Calculated properties

| Formula | System | Functional | Remark | A<sub>iso</sub>(²⁹Si) [MHz] | ²⁹Si anisotropic HFCC A<sub>aniso</sub> (A∥ = A<sub>iso</sub> + 2A_aniso) [MHz] |
|---|---|---|---|---|---|
| c-silicon | Fe<sub>i</sub>-H<sub>i</sub> associate, charge +2, spin 3/2, about Cs symmetry, nucleus: Si with 4 Si at 2.36 to 2.41 Å and 1 Fe at 2.77 Å, 2.77 Å from the atom with the most spin, mean of 2 alike | DD-PBE0 on HSE06 geometries | the isotropic part lacks core polarization | -5.09 | -0.51 |